First-principles data

HSE run on Cs₄Ca₂Te₃S (Cm), +4.5% shear, axes [001] and [010] finished: calculated band gap Eg = 2.99 eV
GGA-PBEsol run on Ba₂SrPbPt₂O₆ (Cm) finished: calculated band gap Eg = 0.34 eV
sX-LDA run on PbGe2STe2 (Cm) finished: calculated band gap Eg = 0.68 eV
DD-r2SCANH run on Ga2S3 (Fddd) finished: calculated band gap Eg = 1.71 eV; vs experiment: Ga2S3 (Cc): band gap = 2.8 eV
GGA-PBEsol run on Ca₂TlInBr₅Cl (P1) finished: calculated band gap Eg = 3.37 eV
LAK run on GaAl₃N₃As (P3m1), biaxial ε∥ = -0.8%, (0001) plane finished: calculated band gap Eg = 0.00 eV
WC run on PdIn (R-3m) finished: calculated band gap Eg = 0.00 eV; vs experiment: PdIn (B2, Pm-3m): band gap = 0 eV (a metal, no gap)
M05 run on SiGe (P3̄m1), biaxial ε∥ = +1.5%, (0001) plane finished: calculated band gap Eg = 1.47 eV; vs experiment: Si0.5Ge0.5 (alloy, amorphous): optical gap = 1.45 eV (film, hydrogenated a-Si,Ge:H, about 50 at.% Ge, glow discharge, Tauc plot)
PBEsol+U run on Cu₂NiSiO₄ (P2/m), uniaxially strained by +1.6% along [001] finished: calculated band gap Eg = 1.37 eV
LDA run on ZrTiSe₃S₃ (Pm) (remark: doubtful: the gap is so narrow that the bands may be crossed or inverted) finished: calculated band gap Eg = 0.08 eV
r2SCAN+D3(BJ) run on H₃OI (R3m), at the lattice parameters of H₃OBr finished: calculated band gap Eg = 4.88 eV
HSE run on SrPdH₆ (R3̄m), uniaxially strained by -1.5% along [0001] finished: calculated band gap Eg = 2.73 eV